Simulation summary

compound	symmetry	theory	remark	bulk modulus [GPa]
cubic FrAlO2	Fd-3m, no. 227	DFT-r2SCAN	-	102
trigonal KRhTe2	P-3m1, no. 164	DFT-PBEsol	-	46
orthorhombic KNaCa2F2Br4	Amm2, no. 38	SevenNet-0 (machine-learned potential)	-	21
monoclinic Sn2S5	C2/m, no. 12	PET-MAD-S 1.6 (machine-learned potential)	-	15
orthorhombic AlGaN2	Pmn21, no. 31	DFT-r2SCAN	-	204
rhombohedral Y2ZnCo3	R-3m, no. 166	DFT-r2SCAN	doubtful: it relaxed to a cell whose proportions differ from the given one's by over 8%	94
Li4Sr3Sn2N6	C2/m	SevenNet-0 (machine-learned potential)	doubtful: the cell is unstable against strain in DFT	70
rhombohedral CdIn2SiO6	R-3, no. 148	DFT-PBEsol	-	158
monoclinic barium metatantalate	C2/m, no. 12	PET-OMAD-S (machine-learned potential)	-	89
cubic CaHfIrAl	F-43m, no. 216	PET-OMat-S (machine-learned potential)	-	118
In2GaBSb3P	Pmm2	DFT-PBEsol	-	60
trigonal NaIrSe2	P-3m1, no. 164	DFT-PBEsol	-	64
rhombohedral SrAg4P2	R-3m, no. 166	PET-OMat-S (machine-learned potential)	-	66
monoclinic BaSrN6Cl2	Pm, no. 6	B3LYP+SOC	-	36
trigonal In4PAs3	P3m1, no. 156	DFT-PBEsol	-	58
hexagonal RbScPH	P63mc, no. 186	DFT-PBEsol	-	31
cubic NiGaSn	F-43m, no. 216	DFT-r2SCAN	-	107
In4BP3Sb2	Cm	DFT-PBEsol	-	63
rhombohedral calcium carbodiimide	R-3m, no. 166	PET-OMAD-S (machine-learned potential)	-	71
monoclinic Hf2TaNbC4	P2/m, no. 10	PET-OMat-S (machine-learned potential)	-	263
hexagonal NaAcSbH	P-6m2, no. 187	DFT-PBEsol	-	51
NiPd5GeSi2	Amm2	DFT-PBEsol	-	191
tetragonal BaRuAs	P4/nmm, no. 129	DFT-PBEsol	-	31
monoclinic Li2LaBiTe4	P2/m, no. 10	PET-OMAD-S (machine-learned potential)	-	32